Computed values

We ran SOGGA11 on Ta2NbW3 (Cmmm) and found that its mean atomic volume is 17.0 A^3/atom.
We ran DFT-PBEsol on Ba2SrPbSe4 (P2/m) (+2.25% biaxial strain in the (001) plane) and found that its ΔE vs. the undeformed cell is 6.215 meV/atom and its mean biaxial stress (tension positive) is 1.359 GPa.
We ran DFT (LDA) on FeMoAl (P-3m1) (remark: not the ground state; doubtful: it includes the strain energy of another functional's geometry) and found that its heat of formation is -0.06 eV per atom.
When ordered SrSe0.8Te0.2 (I4/m) is calculated with DFT-PBEsol, the static dielectric constant κ is 11.9.